Simulation summary

amorphous SiO2 surface with a coverage of 4.1 OH/nm², etch step (*O)3SiF + CF4(g) → (*O)2SiF2 + *OCF3 (CF4 breaking the Si-O back bond), fourfold-coordinated Si, initially 1.58 Å from F and 1.60/1.61/1.63 Å from its O neighbors, 1.63 Å bond dissociates, 1.45 nm² simulation cell / HSE06-D3(BJ)//r2SCAN+rVV10 (remark: not checked against measurements; one patch of a glass that a learned potential made; one site of one small amorphous model; the reference surface relaxed to a lower form; the surface is metastable, as it has a lower form) / adsorption energy of the pre-reaction complex (negative if exothermic) -0.25 eV / E_rxn (product minus isolated reactants) -1.35 eV
H-terminated Ge(100)-(2×1) (one H per dimer atom), etch step (*Ge)2(*GeH)Ge• + CHF3(g) → (*Ge)2(*GeH)GeF + CHF2(g) (the dangling bond taking F from CHF3), computational cell spanning 1.28 nm² in the surface plane / r2SCAN+rVV10 (remark: not checked against measurements) / adsorption energy of the pre-reaction complex (negative if exothermic) -0.21 eV / energy of reaction for infinitely separated reactants and products 0.59 eV / reaction energy from separated reactants to adsorbed products 0.37 eV / E_des of the gaseous product 0.22 eV
Cl-terminated Si(100)-(2×1) (one Cl per dimer atom), etch step (*Ge)2(*GeCl)SiCl + Cl2(g) → (*Ge)(*GeCl)SiCl2 + *GeCl (Cl2 breaking the Si-Ge back bond; Ge in place of three of the site's Si neighbours), computational cell spanning 1.18 nm² in the surface plane / HSE06-D3(BJ)//r2SCAN+rVV10 (remark: not checked against measurements) / adsorption energy of the pre-reaction complex (negative if exothermic) -0.19 eV / E_rxn (product minus isolated reactants) -1.25 eV
β-phase Si3N4(0001) at coverages of 6.0 NH2 nm⁻² and 6.0 NH nm⁻², reaction N-SiI3* + NH3 → N-SiI2(NH2)* + HI (co-reactant's ligand exchange; following N-H* + SiI4 → N-SiI3* + HI; the grafted Si is bonded to one NH of the surface), calculated in a cell of 1.50 square nanometers / HSE06-D3(BJ)//r2SCAN+rVV10 with a CCSD(T) cluster correction (remark: not checked against measurements) / energy of adsorption of the unreacted species (exothermic taken as negative) -0.37 eV / energy of reaction ΔEr (reactants and products both separated) 0.17 eV / reaction energy from isolated reactants to adsorbed products (before desorption) -0.17 eV / energy required to desorb the gaseous product 0.34 eV